Calculated properties

gas-phase reaction RuCpH(CO)2 → RuCp(CO)2 + H
functional: a collision-limit estimate on PBE0-D3(BJ)
remark: not checked against measurements
log₁₀ of the upper-bound high-pressure-limit rate coefficient in s⁻¹ at 200 °C: -16.6
log₁₀ of the upper-bound high-pressure-limit rate coefficient in s⁻¹ at 300 °C: -10.8
log₁₀ of the upper-bound high-pressure-limit rate coefficient in s⁻¹ at 400 °C: -6.7

a-In-Zn-O (cation ratio In:Zn = 1:2), Zn atom (neighbours O at 1.92, 1.97, 1.97 and 2.22 Å; nearest metal Zn at 2.59 Å; 3.13 Å from the defect) at interstitial H (charge +1; as a hydroxyl; nearest metals Zn at 2.5 Å, Zn at 2.5 Å, In at 2.7 Å, In at 2.9 Å and Zn at 3.1 Å)
functional: DFT (r2SCAN)
remark: such values missed their lab check; a learned potential made the glass; includes a lasting rearrangement of the glass
nuclear quadrupole coupling constant C_Q of ⁶⁷Zn: 25.8 MHz
asymmetry parameter η of the electric field gradient tensor: 0.77

the reaction RhCp(CO)2* → Rh(cyclo[CCHCHCHCH])(CO)2* + H* on Si-terminated MnP-type RhSi(011) (axes b < a < c)
functional: harmonic transition-state theory on RPBE//rev-vdW-DF2
log10 of the rate constant of the forward reaction in s⁻¹ at 200 °C: -2.2
log10 of the rate constant of the forward reaction in s⁻¹ at 300 °C: 0.4
log10 of the rate constant of the forward reaction in s⁻¹ at 400 °C: 2.3
log10 of the reverse rate constant in s⁻¹ at 300 °C, per site at unit coverages: -1.5
log10 of the reactive sticking coefficient at 300 °C: -14.4

initially unpassivated platinum (111) surface with chlorine adsorbed to an areal density of 5.0 atoms/nm², reaction 1/2 Cl2(g) → Cl(surface), in-plane supercell area: 0.80 nm2
functional: r²SCAN+rVV10
remark: this method missed its lab check; r2SCAN+rVV10's magnetism here may be an artefact
average ΔE of reaction over the coverage range from zero to the present coverage: -1.59 eV
mean differential reaction energy over the coverage step from 3.7 per nm² to this coverage: -1.53 eV

bare Al(111), surface Al atom (bonded to 6 Al, and to Cl of the adsorbate; 0.4 Å above the adsorbate-free surface's top heavy atom) beside adsorbed atomic Cl, coverage 0.91 per nm²
functional: r²SCAN ΔSCF on r²SCAN+rVV10 geometries
remark: its lab check passed, but had no case like this
Al 2p3/2 XPS peak position on a Fermi-referenced binding-energy scale calibrated with one measured line: 73.02 eV
Al 2p3/2 core-level shift with respect to the substrate line: 0.37 eV
initial-state part of BE(Al 2p3/2) − BE(substrate Al 2p3/2): 0.30 eV
final-state relaxation term in BE(Al 2p3/2) − BE(substrate Al 2p3/2): 0.07 eV

an isolated pair of neutral Cl and Nb atoms, lowest electronic state found, relative to the separate atoms
functional: scalar-relativistic ωB97M-V
remark: not checked against measurements
energy relative to the separated atoms at R = 0.25 Å: 7614.2 eV
energy relative to the separated atoms at R = 0.3 Å: 5000.3 eV
energy relative to the separated atoms at R = 0.35 Å: 3485.0 eV
energy relative to the separated atoms at R = 0.4 Å: 2474.9 eV
energy relative to the separated atoms at R = 0.45 Å: 1759.4 eV
energy relative to the separated atoms at R = 0.5 Å: 1284.7 eV

otherwise H-covered Si(110), reaction GeH3SiH3(g) → GeH2SiH3* + H* (dissociative adsorption) at two bonded surface atoms (bare Si and bare Si), 1.25 nm² cell
functional: transition-state theory on HSE06-D3(BJ)//r²SCAN+rVV10 with a ωB97M-V cluster correction
remark: r2SCAN+rVV10 missed its lab check on barriers
base-10 logarithm of the forward reaction rate constant (s⁻¹) from the adsorbed complex at 800 °C: 10.4
base-10 logarithm of the forward reaction rate constant (s⁻¹) from the adsorbed complex at 1000 °C: 10.8

reaction MoCp(CO)2* → Mo(CO)2* + (Cp)* on Mo(110)
functional: harmonic transition-state theory on RPBE//rev-vdW-DF2
remark: a much lower path may exist; DFT didn't follow the whole path
log10 of the rate constant of the forward reaction in s⁻¹ at 200 °C: -8.5
log10 of the rate constant of the forward reaction in s⁻¹ at 300 °C: -4.8
log10 of the rate constant of the forward reaction in s⁻¹ at 400 °C: -2.1
log10 of the reverse rate constant in s⁻¹ at 300 °C, per site at unit coverages: 2.8

solid B3N3H3Br3 (SMILES BrB1NB(Br)NB(Br)N1), molecular solid, space group: Pnma, formula units per primitive cell: 4
functional: rev-vdW-DF2
remark: this method missed its lab check on differences between like compounds; melting and decomposition are ignored; this functional's sublimation energies depend on the pseudopotentials
vapour pressure at 25 °C expressed as log₁₀(p/Pa): -1.2
vapour pressure at 50 °C expressed as log₁₀(p/Pa): 0.0
vapour pressure at 100 °C expressed as log₁₀(p/Pa): 1.9
vapour pressure at 150 °C expressed as log₁₀(p/Pa): 3.4
sublimation temperature at 1 Torr vapor pressure: 379 K

clean (0001) facet of Ru, reaction [C6H6N]* + Ru(cymene)(chd) → [C6H6N]Ru(cymene)* + chd (Ru(cymene)(chd) = (1,3-cyclohexadiene)(p-cymene)ruthenium) at a full inhibitor layer of aniline (bound by aniline → C6H6N* + ½ H2; 1.9 per nm²), 1.57 nm² periodic slab model
functional: rev-vdW-DF2//r²SCAN+rVV10
remark: not checked against measurements; from a constrained structure, not a true saddle
E$_{TS}$ − E(separated reactants): 1.43 eV
E$_{TS}$ − E$_{IS}$, with the adsorbed state as initial state (IS): 2.42 eV

ScCd3 (P63/mmc), r2SCAN structure
functional: PBEsol + Boltzmann transport with a constant relaxation time
remark: the same calculation in r2SCAN missed its lab check on Hall coefficients for a constant mean free path; the mean Hall coefficient's sign depends on the scattering that is assumed
ordinary R$_{H}$ at 295 K (H ∥ a, low-field limit, negative if electron-like): -0.735 ×10⁻¹⁰ m³/C
ordinary weak-field Hall coefficient at 295 K with the field along the c axis (negative for electron-like carriers): 0.891 ×10⁻¹⁰ m³/C
ordinary Hall coefficient R$_{0}$ in the weak-field limit at 295 K, averaged over directions (negative for electron-like carriers): -0.193 ×10⁻¹⁰ m³/C

aqueous reaction HOOCCOOH + Zn(OH)(OIn(OH)2(H2O))(H2O)2 → Zn(OH)(OC(O)(C(O)(OH)))(H2O)2 + In(OH)3(H2O), pure water as a continuum only, non-dissociated solutes at 1 mol/L
functional: DLPNO-CCSD(T)/CBS//B3LYP-D4 plus ωB97M-V/SMD solvation
remark: checked against only a few measurements
reaction free energy at 25 °C: -10.7 kJ mol⁻¹

the reaction MoO2(NH)Br2* + H* → MoO2(NH)Br* + HBr* on Mo/N-terminated β-Mo2N(001)
functional: harmonic transition-state theory on r²SCAN+rVV10//rev-vdW-DF2
remark: the same calculation in rev-vdW-DF2 missed its lab check on barriers; the program warned about an electronic state; close to its periodic image, so may depend on the cell's size; only an estimate, as no saddle converged
log10 of the reverse rate constant in s⁻¹ at 300 °C, per site at unit coverages: 6.7

α-cristobalite SiO2(101) with 4.9 single silanols per nm², Hf atom (in C6H15HfO3; bonded to 3 O, and to 2 O of the surface) of the adsorbed product of the step O-Hf(OiPr)3* + H2O → O-Hf(OH)(OiPr)2* + iPrOH (earlier: Hf(OiPr)4 monomer binds at O-H and loses OiPr as iPrOH), coverage 0.61 per nm²
functional: HSE06 ΔSCF on r²SCAN+rVV10 geometries
remark: not checked against measurements; the product may have lower forms; less sure for a transition metal in a compound
core-level Hf 4f7/2 binding-energy shift (relative to Hf bonded to 4 O in gaseous Hf(OiPr)4): 1.04 eV

Ir (Fm-3m), Fe on Ir's site at the coherent twin boundary on (111)
functional: DFT (r2SCAN)
remark: not checked against measurements
segregation energy at the site closest to the fault plane (negative = bound): -0.142 eV

gaseous BH, name: boron monohydride
functional: ωB97M-V//ωB97X-D3(BJ)
remark: more diffuse functions might bind the anion more
ΔE for anion relaxation from the neutral equilibrium structure: 0.00 eV